DFT results

crystal; symmetry; case; method; density of states within about 0.4 eV of the Fermi level [states/eV per atom]
trigonal C4Pb7Si; P3m1; at 8 GPa; TPSS; 0.325